Calculated properties

Task: estimate the rev-vdW-DF2 result for the reaction Ru(EtCp)(dmpd)(g) + 6 HCHO(g) → Ru(s) + 7 C2H2(g) + 6 CO(g) + 9 H2(g) (dmpd: 2,4-dimethylpentadienyl) (remark: this method missed its lab check, putting depositions too far uphill).
Answer: electronic reaction energy 19.88 eV, reaction free energy with each gas at 1 bar (200 °C) 7.28 eV, reaction free energy with each gas at 1 bar (300 °C) 5.14 eV and reaction free energy with each gas at 1 bar (400 °C) 2.96 eV

Q: What does optB88-vdW//rev-vdW-DF2 give for the reaction MoO2(acac)2(g) + 4/3 O3(g) → Mo(s) + 10 CO(g) + 7 H2(g) (acac: acetylacetonate) (remark: this method missed its lab check, putting depositions too far uphill)?
A: The electronic reaction energy is 5.33 eV, the reaction free energy with each gas at 1 bar (200 °C) is -6.68 eV, the reaction free energy with each gas at 1 bar (300 °C) is -8.77 eV and the reaction free energy with each gas at 1 bar (400 °C) is -10.86 eV.